GFN1-xTB (tight binding) predicts that ordered AlAs0.75Sb0.25 (P3m1) (remark: without LO-TO splitting) has a highest-frequency Γ mode without LO–TO splitting of 404 cm⁻¹.

DFT (LDA) gives Cu2ZnGeTe4 (I-4) (+1.6% biaxial strain in the (001) plane) a strain-induced change in total energy of 3.030 meV atom⁻¹ and a mean biaxial stress (tension positive) of 1.147 GPa.

DFT-PBEsol predicts that ordered In0.75Al0.25P (P-4m2) (remark: without LO-TO splitting) has a highest-frequency Γ mode without LO–TO splitting of 406 cm⁻¹.

DFT-r2SCAN predicts that an ultrathin sheet of ordered InSe0.5S0.5 has a lowest zone-center optical phonon frequency (negative if imaginary) of 41.31 cm⁻¹.

GFN1-xTB (tight binding) predicts that Al3PAs2 (I-4m2) has a cell volume per atom of 21.5 Å³/atom.

DFT-PBEsol gives ordered PbZr0.5Ti0.5O3 (P4mm) a mass per unit volume of 7.968 g/cm^3, an average nearest-neighbor distance of 2.038 angstrom, a cell length a of 5.634 angstrom, a cell parameter along the c axis of 4.264 angstrom and a minimum nearest-neighbour distance for Pb of 2.522 angstrom.

HSE06+D3(BJ) gives wurtzite CuI a calculated direct gap E_g,dir of 2.629 eV. Experiment gives CuI (zincblende, F-43m) a band gap of 3.1 eV.

DFT-PBEsol gives Zr8C3N5 (C2/m) (ordered C2/m structure with 29% unlike-atom pairs) a mass per unit volume of 7.135 g/cm^3, an average nearest-neighbor distance of 2.280 angstrom, a cell length a of 10.79 angstrom, a b of 3.250 angstrom, a cell parameter along the c axis of 11.26 angstrom and a cell angle beta (conventional cell) of 99.89 °.

DFT-PBEsol predicts that YInAlGaO6 (R3) (-0.5% biaxial strain in the (0001) plane) has an electron effective mass of 0.33 m0.

DFT-HSE06 gives 2H-CuAlO2 a calculated direct gap E_g,dir of 4.025 eV.

DFT-PBEsol predicts that Mg2STe (P4/mmm) (at 8 GPa) has a cell volume per atom of 19.6 Å³/atom.

r2SCAN+D3(BJ) gives SrBaF4 (P4/mmm) an electron effective mass of 0.57 m0.

DFT-PBE gives W3MoC4 (Amm2) (+2.25% uniaxial strain along [100]) a cell length a of 2.988 angstrom, a b of 5.667 angstrom, a cell parameter along the c axis of 10.05 angstrom, a mass per unit volume of 13.58 g/cm^3, an average nearest-neighbor distance of 2.200 angstrom and a minimum distance from W to its nearest neighbors of 2.195 angstrom.

DFT-r2SCAN predicts that cubic perovskite CsSrF3 has an E_form of -3.67 eV per atom.

HSE06@PBE predicts that ordered LiCd0.5Zn0.5F3 (R3) (under biaxial strain of -1.5% in the (11-20) plane, other dimensions fixed) has a calculated direct gap E_g,dir of 6.352 eV.

optB88-vdW gives CoAuCu (P3m1) a density of electronic states g(E) within roughly 0.4 eV on either side of the Fermi level of 0.964 states/eV per atom and a maximum spin magnetic moment on a single atom of 1.675 μB.